DFT results

Compound, Symmetry, System, Theory, Remark, Result
isolated Al adatom on the clean (001) surface of tetragonal β-Mo2N-type W2N, -, -, RPBE, "the same calculation in r2SCAN+rVV10 missed its lab check on barriers; the surface is metastable, as it has a lower form", lowest hopping diffusion barrier 0.944 eV
MgCp2 adsorbed on amorphous InGaZnO4 with 6.9 OH per nm², -, "not dissociated, surface concentration 0.86E14 cm-2", r²SCAN+rVV10, "partly dissociated, with a bond stretched by over 18%; one small patch, and a learned potential made the glass; the surface is metastable, as it has a lower form; a bond of the surface opens", net QTAIM charge of the adsorbate 0.34 e; change in vacuum level on adsorption 0.38 eV
gaseous VOBr2⁺, -, "singlet, cation of: dibromooxovanadium", PBE0-D3(BJ)//ωB97X-D3(BJ), -, singlet–triplet electronic energy gap (E_T − E_S) 0.59 eV
cubic GaP, F-43m, "Ti substituting for Ga at the (111) coherent twin boundary, rotation twin, q = +1, ΔE = E(defect at twin) − E(defect in bulk on the polar fault's lower-energy side)", r²SCAN (VASP), not checked against measurements; uncertain by about 0.005 eV from the potential step across the fault, "E_site (hexagonal stacking, 1.2 Å from the fault midplane toward the anion face) -0.048 eV; site energy ΔE in a cubic stacking environment, 2.0 Å from the centre of the planar defect towards the cation-terminated face -0.033 eV; relative energy of the site in a cubic-stacked layer 4.3 Å from the fault centre towards the anion-terminated face -0.007 eV; site energy ΔE in a cubic stacking environment, 5.1 Å from the centre of the planar defect towards the cation-terminated face 0.008 eV; relative energy of the site in a cubic-stacked layer 7.5 Å from the fault centre towards the anion-terminated face 0.000 eV"
Si, Fd-3m, "ordered alloy with Sn on 1 of 32 Si sites, neutral Si31Sn cell of symmetry I-43m, in tension along [111], other stresses relaxed", r²SCAN, -, strain perpendicular to both the pulling direction and [1-10] at 15% axial extension -1.5 %; strain perpendicular to both the pulling direction and [1-10] at 17.5% axial extension -1.7 %; strain perpendicular to both the pulling direction and [1-10] at 20% axial extension -1.8 %; strain perpendicular to both the pulling direction and [1-10] at 22.5% axial extension -1.7 %
oxidation of the Ge–H bond in GeF3-H by H2O2 in aqueous solution, -, "3 extra explicit H2O, [etchant] = 1 M, multistep oxidation pathway", PBE0-D3(BJ)/SMD//B3LYP-D4, this method missed its lab check; the change with temperature is unreliable; ωB97M-V's barriers for Ge and SiGe are far above those from measured etch rates, decadic logarithm of the Eyring–Polanyi rate per bond in s⁻¹ at 80 °C with etchant at 1 mol dm⁻³ -3.6
Ru substituting for one Si atom in the top layer of the Co/Si-terminated CoSi(100) surface, -, -, rev-vdW-DF2, this method missed its lab check on pure metals, "E_seg (vs. equivalent site 4.4 Å deep, negative when this site is preferred) -0.44 eV"
gas-phase reaction GeH3I → GeH2I + H, -, -, ωB97M-V//PBE0-D3(BJ), -, bond strength as the dissociation enthalpy at T = 298 K 336.4 kJ mol⁻¹; Gibbs free energy change of the reaction at 298 K and 1 bar 299 kJ mol⁻¹; Gibbs free energy change of the reaction at 500 K and 1 bar 273 kJ mol⁻¹; Gibbs free energy change of the reaction at 700 K and 1 bar 246 kJ mol⁻¹